Computed values

In4PbGe3Te4 (Pm), +0.75% equibiaxial strain in (001) by BEEF-vdW → volume 36.4 Å^3/atom
Ti2NbMn3 (P4/mmm), -0.75% uniaxial strain along [001] by r2SCAN → average transverse strain 0.180 %
Nb4Mo (R-3m) by r2SCAN → ρ 8.900 g/cm³, mean distance to the closest neighbouring atom 2.791 Å, lattice parameter a 4.590 Å, lattice parameter c 14.35 Å, average distance from the Nb site to its first coordination shell 2.947 Å
ordered Hg0.2Zn0.8S0.6Se0.4 (Imm2) by PET-OMat-S (machine-learned potential) → bulk modulus 59 GPa
BeNi2Si (P4/mmm) by vdW-DF2 → density of electronic states g(E) within roughly 0.2 eV on either side of the Fermi level 0.480 states/eV per atom, Fermi velocity averaged over the Fermi surface 5.960 10⁵ m/s, G_Hill 38.48 GPa, Young's modulus (Voigt–Reuss–Hill average) 106.6 GPa, elastic stiffness c11 164.6 GPa, elastic stiffness c12 154.8 GPa
C6H6O7 (P2_12_12_1), under 1 GPa pressure by r2SCAN+D3(BJ) → d_max from O to its first coordination shell 1.424 Å, ΔV/V -4.303 %
C4H12Br4CuN2 (C2/c) by rVV10 → magnetization M 0.04 μ_B/atom
Hf2SnS4Te2 (P3m1) by HSE12s → density of electronic states g(E) within roughly 0.2 eV on either side of the Fermi level 0.133 states/eV per atom
Nb3MnFe2 (P4/mmm) by r2SCAN → volume 14.4 Å^3/atom
CoPd2Ni6 (C2/m) by EAM (force field) → volume 11.9 Å^3/atom
Mg2CdZnTe4 (Pmm2) by HSE06 → volume 32.9 Å^3/atom
Li5BiO5 (C2/m) by PBEsol → hole effective mass (harmonic mean over directions) 1.185 m₀